First-principles data

crystal	space group	case	functional	remark	result
Cu1 Mo2 Pt1	Pmm2, #25	-	HSE12s	-	near-Fermi-level density of states (DOS, window half-width ≈ 0.2 eV) 0.441 states/eV per atom; average band velocity magnitude at EF 4.783 10⁵ m/s
N3 Ti2 Y1	P-3m1, #164	at the lattice parameters of YHf2N3	HSE06	-	near-Fermi-level density of states (DOS, window half-width ≈ 0.2 eV) 0.315 states/eV per atom
Al1 Hf4 Ru1	I422, #97	-	AM05	-	near-Fermi-level density of states (DOS, window half-width ≈ 0.2 eV) 0.984 states/eV per atom
alpha-VIr	-	under uniaxial strain of -1.5% in the [100] direction, other dimensions fixed	PBEsol+SOC	doubtful: the average over energy may be far from the value at the Fermi level itself, and can even change the other way	near-Fermi-level density of states (DOS, window half-width ≈ 0.2 eV) 0.660 states/eV per atom
Al3 Ni2	P63/mmc, #194	-	LDA	-	near-Fermi-level density of states (DOS, window half-width ≈ 0.2 eV) 0.449 states/eV per atom
Pd1 Rh1 Ti4	P4/mmm, #123	under biaxial strain of -3% in the (001) plane, other dimensions fixed	LDA	-	near-Fermi-level density of states (DOS, window half-width ≈ 0.2 eV) 0.657 states/eV per atom
Co3 Cu1 Ti4	Pmmm, #47	-	PBEsol	-	near-Fermi-level density of states (DOS, window half-width ≈ 0.2 eV) 1.077 states/eV per atom; spin polarization around the Fermi energy 7.11 %; highest spin moment of any atom 0.364 Bohr magnetons
ordered Sn0.375Si0.625	R3m, #160	P = 8 GPa	BLYP	-	near-Fermi-level density of states (DOS, window half-width ≈ 0.2 eV) 0.024 states/eV per atom
Al3 As4 B2 N1	R3m, #160	at the lattice parameters of Ga3B2NAs4	vdW-DF-cx	-	near-Fermi-level density of states (DOS, window half-width ≈ 0.2 eV) 0.051 states/eV per atom
Co1 V2	I4/mcm, #140	-	HSE06	-	near-Fermi-level density of states (DOS, window half-width ≈ 0.2 eV) 0.697 states/eV per atom; arithmetic mean of the Voigt and Reuss shear moduli 51.82 GPa; VRH Young's modulus 144.9 GPa; C11 338.1 GPa; C12 231.7 GPa; C13 142.1 GPa
Hf1 N4 Nb1 Ta2	Pmm2, #25	-	TM	-	near-Fermi-level density of states (DOS, window half-width ≈ 0.2 eV) 0.424 states/eV per atom
At3 In2	I41/amd, #141	-	PBEsol	doubtful: the k-mesh, or the interpolation on it, may be too coarse	near-Fermi-level density of states (DOS, window half-width ≈ 0.2 eV) 0.179 states/eV per atom
TaRe	Pm-3m	on the lattice of TaMn	MS2	-	near-Fermi-level density of states (DOS, window half-width ≈ 0.2 eV) 0.227 states/eV per atom; average band velocity magnitude at EF 9.685 10⁵ m/s
BaCuSn3	I4mm	-	r2SCAN+rVV10	-	near-Fermi-level density of states (DOS, window half-width ≈ 0.2 eV) 0.237 states/eV per atom
Al1 Au1 In2 P2 Sb2	P1, #1	at the lattice parameters of In2GaAlSb2P2	HSE06	-	near-Fermi-level density of states (DOS, window half-width ≈ 0.2 eV) 0.504 states/eV per atom
Cu1 Y1 Zn1	Cmcm, #63	-	WC	-	near-Fermi-level density of states (DOS, window half-width ≈ 0.2 eV) 0.651 states/eV per atom
Ca1 Pt3 Zr2	P4/mmm, #123	-	optB88-vdW	-	near-Fermi-level density of states (DOS, window half-width ≈ 0.2 eV) 0.748 states/eV per atom
TiTaRu2	Cmcm	-	HISS	doubtful: the average over energy may be far from the value at the Fermi level itself, and can even change the other way	near-Fermi-level density of states (DOS, window half-width ≈ 0.2 eV) 0.388 states/eV per atom
Ru2RhAl3	Cmmm	on the lattice of Ru2NiAl3	LDA	-	near-Fermi-level density of states (DOS, window half-width ≈ 0.2 eV) 0.595 states/eV per atom
tetragonal BaZn2As2	-	-	PBEsol	-	near-Fermi-level density of states (DOS, window half-width ≈ 0.2 eV) 0.057 states/eV per atom
Ag1 Mg1 Se4 Zn2	I-42m, #121	-	MS0	doubtful: the average over energy may be far from the value at the Fermi level itself, and can even change the other way	near-Fermi-level density of states (DOS, window half-width ≈ 0.2 eV) 0.588 states/eV per atom
Al5P3BiSb	R3m	+5.4% shear strain between [1-100] and [0001]	LDA	-	near-Fermi-level density of states (DOS, window half-width ≈ 0.2 eV) 0.081 states/eV per atom; strain energy 6.420 meV per atom; shear stress σs 1.575 GPa
Ge2 La1 Pt2 Ti1	P-3m1, #164	at the lattice parameters of LaScPt2Ge2	HSE06	-	near-Fermi-level density of states (DOS, window half-width ≈ 0.2 eV) 0.450 states/eV per atom
ZrReSeTe3	P3m1	-	rVV10	-	near-Fermi-level density of states (DOS, window half-width ≈ 0.2 eV) 0.704 states/eV per atom; arithmetic mean of the Voigt and Reuss shear moduli 13.67 GPa; VRH Young's modulus 36.64 GPa; C11 82.29 GPa; C12 55.27 GPa; C13 12.17 GPa